[HSE06] monoclinic HfO2 (space group P21/c), C on O's site next to Mg on Hf's site, charge -1, spin 1/2, on the O site with 3 Hf at a mean 2.08 Å, about C1 symmetry, nucleus: Hf with 6 O at 1.98 to 2.32 Å and 1 C at 2.47 Å, 2.47 Å from the atom with the most spin (remark: this charge is never the stable one): net unpaired spin inside the atomic Voronoi polyhedron = 0.056 electrons, local s-channel spin population (PAW-sphere projection) = 0.002 electrons, spin-up minus spin-down p occupation in the atom's PAW sphere = 0.002 electrons, integrated d spin density inside the atomic PAW sphere = 0.046 electrons